Computed values

| Compound | Symmetry | Method | Atomic volume [Å^3/atom] |
|---|---|---|---|
| Li<sub>4</sub>Sr<sub>3</sub>SnGeN<sub>6</sub> | Cm, #8 | DFT (PBEsol) | 14 |